DFT results

BaPd4BiAs2 (P4/mmm) by r2SCAN meta-GGA => bare intraband plasma frequency ħω_p 4.42 eV, lowest unscreened intraband plasma energy over electric-field directions 1.77 eV, energy of the lowest-lying plasmon 11.23 eV, plasmonic quality factor −ε1/ε2 at 633 nm 0.84, solar energy absorption of an opaque layer 41 %, luminous transmittance of a 10 nm thick film 44 %
Al5Cu5La2 (Pmmm) by r2SCAN meta-GGA => imaginary part of the dielectric constant due to interband transitions at 3 eV 13, imaginary part of the dielectric constant due to interband transitions at 5 eV 9.2